With r²SCAN, we obtain for interstitial Cu in MgS (P4/m) a binding energy of one added Cu atom of -0.34 eV, a volume that one added Cu atom takes up of -12.2 Å³ and a change of the cell's net moment with one Cu atom added of 1 μB.